[PBEsol ΔSCF on r²SCAN+rVV10 geometries] hydroxylated (-111) surface of monoclinic ZrO₂ with 4.5 bridging OH groups per nm², surface Zr atom (bonded to 6 O; 1.8 Å below the adsorbate-free surface's top heavy atom) beside intact adsorbed Ti(NMe2)4, coverage 0.75 per nm² (remark: its lab check passed, but had no case like this; its calibration, in a metal, may not carry over; a bond of the surface opens; less sure for a transition metal in a compound): Zr 3d5/2 binding energy (referenced to the vacuum level of the adsorbate-free surface, calibrated to one measured line) = 185.91 eV